First-principles data

With HISS, we obtain for a (110) film of CaSnO3 (calcium metastannate) (approximately 12 Å thick, indexed in the ordered unit cell, with Pb on the outermost Ca sites) an E_vac − E_CBM of 3.14 eV.
Calculations on NaMnSi2O6 in C2/c with r2SCAN+rVV10 yield a net spin moment of 0.40 μ_B/atom.
Calculations on the (001) surface plane of NiSiO3 (nickel metasilicate) in C2/c (film thickness 4.9 Å) with BEEF-vdW yield a net spin moment of 0.40 μ_B/atom.
With PBEsol, we obtain for a Br_Se center (site 2 of 3) in ordered W0.25Mo0.75Se0.75Te1.25 in P3m1 (1/9 substitution) (remark: doubtful) a total spin magnetic moment of the cell of 0.356 μ_B and a highest spin moment of any atom of 0.086 μ_B.
Calculations on MgLaZnIn2 in I-4m2 with PET-OMat-S (machine-learned potential) yield a min. optical phonon freq. at Γ (imag. as negative) of 40.82 cm^-1.
With r2SCAN, we obtain for a Va_Ti^0 center (next to 2 C and 3 O) in Ti8C4O3 in C2/m (pure-element reservoirs, 30-atom supercell) a formation energy of 2.73 eV.
With r2SCAN-L, we obtain for a Va_Pt^0 center (next to 1 Hf and 11 Pt) in HfPt8 in I4/mmm (27-atom cell, Pt-rich growth conditions) (remark: doubtful: it includes the strain energy of another functional's geometry) a formation energy of 1.15 eV.
Calculations on AgHg3BiO6 in R-3c with HSE06 yield a calculated band gap of 1.29 eV.
Calculations on V3B2(101) in P4/mbm (film thickness 6.6 Å) with PBEsol yield a DOS within ~0.2 eV of EF of 0.623 states/eV per atom.
With PBEsol+U, we obtain for Sc2VAlO6 in R3 a highest spin moment of any atom of 1.840 μ_B.
Calculations on Ca2NCl (calcium nitride chloride) in P63/mmc with HSE06 yield a mean atomic volume of 19.1 A^3/atom.
Calculations on MoVPt2Se8 in P2 with r2SCAN+rVV10 (remark: doubtful) yield a cell parameter a of 5.973 Å, a lattice parameter b of 6.940 Å, a c-axis lattice parameter of 6.223 Å, a density of 7.524 g/cm3, a mean nearest-neighbour (NN) spacing of 2.463 Å and a β angle of the conventional unit cell of 90.15 deg.
Calculations on the (11-20) surface of Sc2SbS in R3m (9.3 Å film) with mBEEF (remark: doubtful: it includes the strain energy of another functional's geometry) yield an E_surf of 0.88 J m⁻².
Calculations on a Va_Cu^0 center in MgPtCu4 in F-43m (pure-element reservoirs, 24-atom supercell) with BEEF-vdW yield a formation energy of 0.66 eV.
With PBEsol, we obtain for a (10-10) film of BaGa5 (approx. thickness 8 Å, Au instead of the outermost Ga) a calculated band gap of 0.00 eV.
Calculations on La3ScO6 in Amm2 with HSE06 yield a calculated largest gap near EF of 5.115 eV and a calculated HOMO-LUMO energy gap ΔEHL of 5.115 eV.